First-principles data

[r2SCAN] orthorhombic AcW4Mo2N9 (Amm2): volume = 12.4 Å³/atom
[r2SCAN] monoclinic CuScS2 (C2/m): density = 3.95 g/cm³, energy above competing phases = -30 meV/atom, cohesive energy = 4.94 eV/atom
[HSE06] orthorhombic CsRbSmYS4 (Pmma) (remark: 4f levels left out): calculated least direct gap = 3.20 eV, calculated band gap with spin-orbit coupling = 3.12 eV
[r2SCAN] orthorhombic HoOF (Pnma), (100) surface (remark: 4f levels left out): ionization energy = 6.51 eV
[r2SCAN] Ti3AlC (Pm-3m), (100) surface (remark: on the TiAl side of (100), O next to Ti, H to Al and Ti): barrier to splitting adsorbed H2O in r2SCAN = 0.61 eV, energy of H2O's fragments side by side in r2SCAN = -1.59 eV, transition-state energy for splitting H2O in r2SCAN = -0.32 eV
[r2SCAN+U+rVV10] cubic CuReO4 (Fd-3m): energy of formation = -1.45 eV/atom
[r2SCAN] trigonal IrPd3Sb4 (P-3m1): energy of formation = -0.38 eV/atom
[r2SCAN] orthorhombic ScGe (Cmcm), Ga in dilute solid solution: heat of solution of Ga = 0.16 eV, heat of solution of Ga at saturation = 0.40 eV, change of volume by one atom of Ga = 2.1 Å³, excess of the heat at saturation over that from the element = 0.24 eV
[r2SCAN] monoclinic NbVAl2Si2 (C2): energy of formation = -0.37 eV/atom
[r2SCAN with the RPA's correction] cubic NaAg3O4 (Pm-3n), neutral V_O center: energy of a vacancy of O with the RPA's correction = 0.67 eV
[r2SCAN+rVV10] orthorhombic VGaGe (Fdd2): volume = 14.5 Å³/atom
[HSE06] HgZn7S8 (P3m1): calculated band gap with spin-orbit coupling = 2.79 eV
[an optimally tuned hybrid (PBE-based)] orthorhombic TmHO (Pnma) (remark: 4f levels left out): calculated excess of the least direct gap over the band gap, by the optimally tuned hybrid = 0.72 eV, tuned share of exact exchange at short range = 37.9 %, spread of the Wannier function that it's tuned on = 1.59 Å²
[HSE06] hexagonal ordered Ga0.5Al0.5Te (P6_3mc): calculated band gap = 1.23 eV
[r2SCAN] Tl2OsO5 (P21/c): energy of formation = -0.98 eV/atom
[r2SCAN+rVV10] HgF2·H2O (P-1): density = 6.96 g/cm³, energy above competing phases = 19 meV/atom, cohesive energy = 3.03 eV/atom
[r2SCAN] hexagonal Be2SiC2 (P6_3cm), (10-10) surface: surface energy = 2.52 J/m2
[r2SCAN] tetragonal HfTi4N4 (I4/m), (001) surface: work function = 2.80 eV
[r2SCAN+rVV10] Cs7In8Sb8As3Te (P21): shear modulus = 13 GPa, Young's modulus = 32 GPa
[r2SCAN+U] tetragonal Co2VF6 (P4_2/mnm): largest atomic moment = 2.63 μB, magnetisation = 0.00 T, lead of parallel spins over the best other order = -25 meV per magnetic atom
[r2SCAN+rVV10] orthorhombic BaZnAs2 (Pnma): shear modulus = 31 GPa, Young's modulus = 77 GPa
[r2SCAN+U] monoclinic V2Si4O13 (C2): energy of formation = -2.78 eV/atom
[r2SCAN+rVV10] chalcopyrite AgGaS2: shear modulus = 18 GPa, Young's modulus = 51 GPa; vs experiment: shear modulus = 19 GPa, Young's modulus = 52 GPa
[r2SCAN] triclinic Hf5TiO12 (P1): density = 8.44 g/cm³, energy above competing phases = 136 meV/atom, cohesive energy = 7.54 eV/atom